First-principles data

α-Al2O3 (R-3c), C on Al's site next to C on O's site, charge -3, C1 symmetry, local vibrational mode: the only one, mainly a stretch of C-C by RPBE at r²SCAN's lattice (remark: its lab check passed, but had no case like this) → harmonic wavenumber 1864 cm-1
glassy InGaZnO4, Zn atom (bonded to 4 O; 3.01 Å from the defect) at an O vacancy holding two H (charge 0; as two H on metals; the missing O was bonded to 3 In and 1 Zn; nearest metals Zn at 1.9 Å, In at 2.2 Å, In at 2.2 Å, In at 2.3 Å and Zn at 3.0 Å) by LAK on r²SCAN geometries (remark: such values missed their lab check; a learned potential made the glass) → quadrupole coupling C_Q of ⁶⁷Zn -14.3 MHz
wurtzite GaN (P6_3mc, no. 186), interstitial magnesium atom (Mg_i), q = +2 by PBEsol (partly with r²SCAN force constants) + T-matrix (remark: not checked against measurements; the defect's scattering is probably a little low; a weak resonance can come from the cell's size) → resonant phonon-scattering frequency 7.5 THz
α-cristobalite SiO2(101) with a surface fluorine density of 4.9 nm⁻², etch step (*O)3SiF + H(g) → (*O)2SiHF + *O• (H• breaking the Si-O back bond, from the Si side), supercell cross-section 1.63 nm² by rev-vdW-DF2//r²SCAN+rVV10 (remark: not checked against measurements) → adsorption energy before reaction (negative if bound) -0.05 eV, reaction energy (from the separated reactants to the product) 1.57 eV
orthorhombic HfO2(100) on amorphous SiO2, Si atom (bonded to 5 O at 1.66 to 1.82 Å; bonded to the added O; 3.4 Å into the amorphous SiO2 from the interface) at interstitial O (charge -2; 4.1 Å into the amorphous SiO2 from the interface) in a stack by PBEsol ΔSCF on HSE06 geometries (remark: atoms' shifts narrowly missed their lab check; one small model of the interface; atoms move off their sites; the frozen core made Si's shifts 12% too large in test molecules; not converged with the cell's size) → core-level Si 2p binding-energy shift (relative to the same atom without the defect) -1.60 eV, initial-state part of the Si 2p shift (relative to the same atom without the defect) -1.37 eV
Ba-doped tetragonal (P42/nmc) Hf0.75Zr0.25O2 with Ba on 3.12% of cation sites and compensating vacancies on 1.56% of O sites, cell and ions relaxed to zero stress, single Hf23Zr8BaO63 SQS cell by r²SCAN+rVV10 (remark: this method missed its lab check; the tetragonal cell is distorted, and is tetragonal only on average) → mean static permittivity (at fixed strain) 35.2, lowest principal static permittivity (at fixed strain) 29.0, middle principal static permittivity (at fixed strain) 30.4, highest principal static permittivity (at fixed strain) 46.2
Mo(CH2CHCH2)Cp adsorbed on Mo(111) by rev-vdW-DF2 → net Bader charge on the adsorbate -0.95 e, work function change on adsorption (one adsorbate per 1.2 nm²) -0.58 eV, highest harmonic wavenumber of the adsorbate 3140 cm-1
beta-Si3N4 (P6_3/m, no. 176), carbon atom occupying a silicon lattice site adjacent to a phosphorus atom occupying a silicon lattice site (C_Si–P_Si), charge -3, C1 symmetry, local vibrational mode: the highest of 5 found about its light atoms, mainly a stretch of N-P by RPBE at r²SCAN's lattice (remark: the defect has a further local mode, which wasn't calculated; further local modes may be missing) → harmonic wavenumber 1373 cm-1
NH2 on H-precovered Ru(0001) at one monolayer, H in fcc hollows, coverage 0.99 × 10¹⁴ cm⁻², molecular state by RPBE (remark: not checked against measurements; at best metastable, as a reacted form is lower in r2SCAN+rVV10; a bond of the surface opens) → adsorption energy (negative if bound) -1.54 eV
monoclinic HfO2 (P2_1/c, no. 14), interstitial nickel diffusion, path: the lowest for long-range travel within one plane, charge 0 by hybrid DFT (HSE06) (remark: not checked against measurements) → migration barrier 1.82 eV, migration volume (positive if pressure raises the barrier) 8.0 Å³, slope of the migration barrier with tensile biaxial strain in the (001) plane -114 meV/%, slope of the migration barrier with tensile strain under uniaxial stress along [100] -74 meV/%
P21/c monoclinic phase of ZrO2 with Si dopants on 6.25% of cation sites and Sn co-dopants on 6.25%, cell and ions relaxed to zero stress, single Zr28Si2Sn2O64 SQS cell by r²SCAN+rVV10 (remark: not checked against measurements; the monoclinic phase is strongly distorted; a more distorted form of the stress-free monoclinic phase is lower) → shortest edge of the pseudocubic cell 5.109 Å, middle edge of the pseudocubic cell 5.115 Å, longest edge of the pseudocubic cell 5.378 Å
W (Im-3m, no. 229), under equibiaxial tensile strain in the (111) plane, relaxed along the normal by DFT (r2SCAN) → volume change (at 0.8% biaxial strain) 1.0 %, volume change (at 2% biaxial strain) 2.5 %, volume change (at 4% biaxial strain) 5.2 %, volume change (at 6% biaxial strain) 8.2 %, volume change (at 8% biaxial strain) 11.4 %, volume change (at 10% biaxial strain) 14.7 %